| crystal | system | method | remark | forward barrier from the adsorbed state [eV] | transition-state energy relative to the separated reactants [eV] | reverse activation energy from an intermediate [eV] | maximum energy increase from any state to any later state along the reaction path, counting desorption [eV] |
|---|---|---|---|---|---|---|---|
| (101) surface of α-cristobalite SiO<sub>2</sub> with a single-silanol density of 4.9 nm⁻² | etch step (*O)ZrF3 + HF(g) → *OH + ZrF4(g) (HF breaking the last Zr-O back bond; once the site has reacted with 2 HF; Zr in place of the reacting Si atom; the site also has a dative bond to *OH), 1.63 nm² cell | rev-vdW-DF2//r2SCAN+rVV10 | r2SCAN+rVV10 missed its lab check on barriers; the saddle may be that of another motion | 0.71 | 0.17 | 0.93 | 1.45 |